Calculated properties

With DFT-PBEsol, we obtain for Sr2SiSe5 (Cm) an avg. NN distance at the Sr site (10 neighbors) of 3.351 angstrom.